Simulation summary

## Ru(0001), with a quarter layer of O in hcp hollows (2×2), surface Ru atom (bonded to 9 Ru, and to C of the adsorbate; 1.2 Å below the adsorbate-free surface's top heavy atom) beside reacted HfCp2Me2 (split into C11H13Hf (on O) and CH3 (on Ru)), coverage 0.99 per nm²
r2SCAN on r2SCAN+rVV10 geometries results
remark: other products may be lower
net Bader charge of the ruthenium atom in the ground state: 0.13 e
Ru Bader charge (core-hole state, incl. hole charge): -0.21 e